{"formula": "VNbC2", "sg": "Pmm2", "xc": "DFT-PBEsol", "lowest Γ-point phonon frequency excluding acoustic modes (imaginary reported as negative) [cm^-1]": 143.1}
{"formula": "tetragonal Ca2GeSiN4", "sg": "#82", "xc": "DFT-PBEsol", "second-order elastic constant C13 [GPa]": 99.88, "second-order elastic constant C33 [GPa]": 119.4, "second-order elastic constant C44 [GPa]": 96.32, "Poisson's ratio νH in the Hill approximation": 0.286, "polycrystalline longitudinal elastic wave velocity vl [km s⁻¹]": 7.431, "speed of sound (shear waves, polycrystal) [km s⁻¹]": 4.066}
{"formula": "tetragonal ScNiAl2", "sg": "#123", "xc": "DFT-PBEsol", "near-Fermi-level density of states (DOS, window half-width ≈ 0.4 eV) [states/eV per atom]": 0.680, "highest phonon frequency at q = 0 for the cell used in the calculation [cm^-1]": 415.9}
{"formula": "Nb4Si3GeS4", "sg": "I-42m", "xc": "rVV10", "lowest Γ-point phonon frequency excluding acoustic modes (imaginary reported as negative) [cm^-1]": 101.2}
{"formula": "RhAsS", "sg": "P213", "xc": "PBEsol+DMFT", "maximum dynamically screened moment of a d shell in the paramagnetic state [μ_B]": 0.000, "largest instantaneous d-shell magnetic moment [μ_B]": 1.179}
{"formula": "tetragonal Ag3BiS4", "sg": "#121", "xc": "DFT-HSE06", "remark": "doubtful", "theoretical electronic band gap [eV]": 0.2}
{"formula": "CdHgZn3Te5", "sg": "R3m", "xc": "rev-vdW-DF2", "theoretical minimum direct band gap [eV]": 0.244}
{"formula": "hexagonal LaAuSi", "sg": "#194", "xc": "DFT-PBEsol", "remark": "without LO-TO splitting", "highest Γ-point phonon frequency [cm^-1]": 289}
{"formula": "TiCoNiAl", "sg": "F-43m", "xc": "DFT-HSE06", "remark": "doubtful: it includes the strain energy of another functional's geometry", "heat of formation [eV per atom]": -0.8}
{"formula": "orthorhombic Sc2InN3", "sg": "#63", "xc": "HISS+SOC", "theoretical minimum direct band gap [eV]": 2.668}
{"formula": "rhombohedral Tl6MoO12", "sg": "#148", "xc": "DFT-HSE06", "theoretical minimum direct band gap [eV]": 1.467}
{"formula": "orthorhombic HfGe2", "sg": "#63", "case": "uniaxial [001] strain of -1%", "xc": "HSE03+SOC", "theoretical electronic band gap [eV]": 0.0, "expt.": "unstrained HfGe2 (Cmcm): band gap 0 eV (a metal, no gap)"}
{"formula": "monoclinic CrBiO4", "sg": "#15", "xc": "DFT-HSE06", "remark": "doubtful: it relaxed to a cell whose proportions differ from the given one's by over 8%", "heat of formation [eV per atom]": -1.4}
{"formula": "tetragonal MgGeP2", "sg": "#122", "xc": "DFT-HSE06", "heat of formation [eV per atom]": -0.4}
{"formula": "rhombohedral Sn2Pb3Si3", "sg": "#160", "xc": "vdW-DF3-opt1", "remark": "doubtful: it includes the strain energy of another functional's geometry", "heat of formation [eV per atom]": 0.3}
{"formula": "orthorhombic PbCd2S3", "sg": "#44", "xc": "AM05", "remark": "doubtful", "CBM effective mass [m₀]": 0.68}